{"compound": "cubic AlCo2Mn", "space_group": "Fm-3m", "system": "(111) plane strained biaxially by +2.4%", "method": "DFT (r2SCAN)", "magnetic moment per atom [μ_B/atom]": 1.06, "measured": "unstrained AlCo2Mn (Fm-3m): saturation moment per atom 1.01 μB (bulk)"}
{"compound": "Na2Rh", "space_group": "Fm-3m", "method": "optB88-vdW", "magnetic moment per atom [μ_B/atom]": 0.24}
{"compound": "VO2At", "space_group": "Cmcm", "method": "PBEsol+SOC", "magnetic moment per atom [μ_B/atom]": 0.24}
{"compound": "Co4Ni", "space_group": "Immm", "system": "+2.4% biaxial strain in the (100) plane, other dimensions held", "method": "DFT (r2SCAN)", "magnetic moment per atom [μ_B/atom]": 1.65}
{"compound": "tetragonal Co2FeSb", "space_group": "I4/mmm", "system": "(001) plane strained biaxially by -1.5%", "method": "DFT (PBEsol)", "magnetic moment per atom [μ_B/atom]": 1.08}
{"compound": "cubic RuSr2BO6", "space_group": "Fm-3m", "method": "BLYP+SOC", "remark": "not the ground state", "magnetic moment per atom [μ_B/atom]": 0.18}
{"compound": "monoclinic Ni3Fe2Mn", "space_group": "P2/m", "method": "TASK", "magnetic moment per atom [μ_B/atom]": 1.89}
{"compound": "trigonal Ti2VHfS8", "space_group": "P3m1", "method": "PBEsol+SOC", "magnetic moment per atom [μ_B/atom]": 0.08}
{"compound": "tetragonal InRh2Fe", "space_group": "P4/mmm", "system": "pressurized to 3 GPa", "method": "hybrid DFT (HSE06)", "magnetic moment per atom [μ_B/atom]": 1.28}
{"compound": "monoclinic PdPtEu4", "space_group": "C2/m", "method": "LDA+U", "magnetic moment per atom [μ_B/atom]": 4.71}
{"compound": "tetragonal Al2Ag4Y5Gd", "space_group": "I4/mmm", "method": "DFT (r2SCAN)", "magnetic moment per atom [μ_B/atom]": 0.61}
{"compound": "trigonal HgMn3S2Te2", "space_group": "P3m1", "method": "PBEsol+SOC", "remark": "not the ground state", "magnetic moment per atom [μ_B/atom]": 1.86}
{"compound": "Li3GdAs2", "space_group": "P-3m1", "method": "PBE0", "magnetic moment per atom [μ_B/atom]": 1.17}
{"compound": "CuNiGe3O8", "space_group": "Cm", "system": "-2.25% biaxial strain in the (100) plane", "method": "PBEsol+U", "magnetic moment per atom [μ_B/atom]": 0.23}
{"compound": "cubic AlCoIrZr", "space_group": "F-43m", "method": "vdW-DF-cx", "magnetic moment per atom [μ_B/atom]": 0.25}
{"compound": "cubic NbFeF6", "space_group": "Fm-3m", "system": "(001) plane strained biaxially by -0.5%", "method": "DFT (LDA)", "magnetic moment per atom [μ_B/atom]": 0.38}
{"compound": "BaSrRuCdO6", "space_group": "Cm", "method": "LAK", "magnetic moment per atom [μ_B/atom]": 0.20}
{"compound": "rhombohedral InTiLa2O6", "space_group": "R-3", "method": "DFT (r2SCAN)", "magnetic moment per atom [μ_B/atom]": 0.10}
{"compound": "cubic Cu7V", "space_group": "Fm-3m", "method": "DFT (r2SCAN)", "magnetic moment per atom [μ_B/atom]": 0.38}
{"compound": "Heusler GaNi2Hf", "system": "with the lattice vectors of TiNi2Ga", "method": "DFT (r2SCAN)", "magnetic moment per atom [μ_B/atom]": 0.00}
{"compound": "tetragonal RuCoMo4Nb6", "space_group": "I4/mmm", "method": "SCAN+rVV10", "magnetic moment per atom [μ_B/atom]": 0.12}
{"compound": "tetragonal ZnFeMn2", "space_group": "P4/mmm", "method": "DFT (LDA)", "magnetic moment per atom [μ_B/atom]": 1.58}
{"compound": "tetragonal FeCuBaYO5", "space_group": "P4mm", "method": "DFT (LDA)", "remark": "not the ground state", "magnetic moment per atom [μ_B/atom]": 0.49}
{"compound": "rhombohedral CuCaF6", "space_group": "R-3", "system": "(0001) plane strained biaxially by +0.8%", "method": "WC", "magnetic moment per atom [μ_B/atom]": 0.12}